DFT results

Q: What does r²SCAN give for BaCdSbF (P4/nmm)?
A: The shear modulus is 22 GPa and the Young's modulus is 56 GPa.

Task: estimate the Boltzmann equation in r2SCAN, with In's mass set to 69.7 result for In₂MoO₆ (P4₂/mnm) (temperature: 300, mass of: In, mass: 69.7).
Answer: mean lattice thermal conductivity at 300 K by the Boltzmann equation in r2SCAN, with one element's mass changed 8.39 W/(m K), lattice thermal conductivity in its best direction at 300 K by the Boltzmann equation in r2SCAN, with one element's mass changed 8.63 W/(m K), lattice thermal conductivity in its worst direction at 300 K by the Boltzmann equation in r2SCAN, with one element's mass changed 7.91 W/(m K), ratio of the best direction's lattice thermal conductivity to the worst's at 300 K by the Boltzmann equation in r2SCAN, with one element's mass changed 1.09, mean lattice thermal conductivity with one isotope of each element at 300 K by the Boltzmann equation in r2SCAN, with one element's mass changed 8.49 W/(m K) and mean width of the phonons, as a share of their frequency, at 300 K by the Boltzmann equation in r2SCAN, with one element's mass changed 3.24 %

Q: What does HSE06 give for rhombohedral BiAlO3 (R3c)?
A: The volume is 11.1 Å³/atom.

Q: What does PBEsol give for As₃Ga₃Ti₁₀ (P6̄2m)?
A: The phonon-limited resistivity at 300 K along the best direction is 41.75 μΩ cm, the ratio of the highest to the lowest resistivity by direction is 2.39, the phonon-limited resistivity at 77 K by Ziman's formula is 8.69 μΩ cm, the rise of the phonon-limited resistivity with temperature at 300 K is 0.378 % per K, the Drude lifetime of the electrons at 300 K is 15.5 fs and the plasma energy in PBEsol is 2.15 eV.

Task: estimate the r²SCAN result for AgRuO4 (I41/a).
Answer: largest atomic moment 0.26 μB, magnetisation 0.00 T, size of the spin polarisation at Fermi level 0.00 % and lead of parallel spins over the best other order -6 meV per magnetic atom

Q: What does r²SCAN give for Fe₅Ge₃Mn (P3̄1m)?
A: The volume is 12.6 Å³/atom.

Task: estimate the Boltzmann equation in r2SCAN+U result for CrCuO₆Te (Pnn2) (temperature: 300) (remark: without scattering by electrons or spins).
Answer: mean lattice thermal conductivity in r2SCAN+U at 300 K 17.64 W/(m K), lattice thermal conductivity in its worst direction at 300 K by the Boltzmann equation in r2SCAN+U 16.24 W/(m K) and ratio of the best direction's lattice thermal conductivity to the worst's at 300 K by the Boltzmann equation in r2SCAN+U 1.19

Q: What does linear response in r2SCAN give for Zr3TaC4 (Pm-3m)?
A: The electron-phonon coupling λ is 0.48.

Q: What does phonons at Γ and the response to a field (r2SCAN+rVV10) give for BiGaSe3 (P21/m)?
A: The static permittivity, as AMSET was given it is 18.6 and the polar phonon's effective energy is 20 meV.

Task: estimate the r²SCAN result for N₄ScTi₄ (I4/m).
Answer: resistivity at 300 K of a square wire 8 nm wide in r2SCAN, with any correction for spin-orbit coupling 26.8 μΩ cm, Drude lifetime of the electrons at 300 K in r2SCAN, with any correction for spin-orbit coupling 14.4 fs, phonon-limited resistivity at 77 K by Ziman's formula 1.15 μΩ cm, plasma energy in r2SCAN, with any correction for spin-orbit coupling 3.75 eV, rise of the phonon-limited resistivity with temperature at 300 K in r2SCAN, with any correction for spin-orbit coupling 0.484 % per K and ratio of the highest to the lowest resistivity by direction in r2SCAN, with any correction for spin-orbit coupling 1.91

Task: estimate the phonons alone in r2SCAN, at 300 K result for Dy₂Tb₃Te₆ (C2/m).
Answer: mean free path of electrons at 300 K in r2SCAN 5.5 nm

Q: What does rev-vdW-DF2 give for AlCOY (P6₃mc)?
A: The net magnetic moment is 0.00 μB/atom.